Simulation summary

compound & space group & functional & result & lab value \\
\hline
YBO$_3$ & Cmcm, no. 63 & r2SCAN+rVV10 & density 4.53 g cm⁻³; energy above the convex hull of competing phases -75 meV/atom; cohesive energy 7.23 eV per atom & - \\
Ca$_3$LaCr$_2$Ti$_2$O$_{12}$ & P1, no. 1 & r2SCAN+U & density 4.83 g cm⁻³; energy above the convex hull of competing phases 14 meV/atom & - \\
Al$_2$CO & R$\bar{3}$m, no. 166 & r2SCAN & density 3.44 g cm⁻³; energy above the convex hull of competing phases 85 meV/atom; cohesive energy 5.83 eV per atom & Al2CO (wurtzite, P63mc): density = 3.09 g/cm³ (X-ray density) \\
LuWO$_4$ & Cmmm, no. 65 & r2SCAN+U & density 9.27 g cm⁻³; energy above the convex hull of competing phases 40 meV/atom & - \\
Ni$_7$Pd$_5$ & C2/m, no. 12 & r2SCAN & density 10.32 g cm⁻³; energy above the convex hull of competing phases 68 meV/atom; cohesive energy 4.37 eV per atom; density of states at the Fermi level 0.92 per eV per atom & - \\
ScZrSn & P4/nmm & r2SCAN & density 6.13 g cm⁻³; energy above the convex hull of competing phases 72 meV/atom; cohesive energy 4.88 eV per atom; density of states at the Fermi level 0.54 per eV per atom & - \\
RaSr7Al12O24Se2 & R3m & r2SCAN & density 3.46 g cm⁻³; energy above the convex hull of competing phases 10 meV/atom; cohesive energy 6.06 eV per atom & - \\
Ir3PrB2 & P6/mmm, #191 & PBEsol & density 15.07 g cm⁻³; energy above the convex hull of competing phases 16 meV/atom; density of states at the Fermi level 0.42 per eV per atom & - \\